{"formula": "alpha-TiO", "sg": "C2/m", "case": "(100) surface, 14.1 Å film", "xc": "r²SCAN", "work function φ [eV]": 2.60, "experiment": "TiO (phase not stated): work function 4.7 eV (photoemission spectroscopy)"}
{"formula": "thortveitite-type Y₂Si₂O₇", "xc": "GGA-PBE", "hole effective mass mh* harmonically averaged over directions [m_0]": 2.580}
{"formula": "In3AsP2", "sg": "P4mm", "xc": "PBE+D4", "calculated band-gap energy [eV]": 0.00}
{"formula": "Sc₂GaAlO₆", "sg": "R3, #146", "xc": "HSE", "calculated band-gap energy [eV]": 6.25}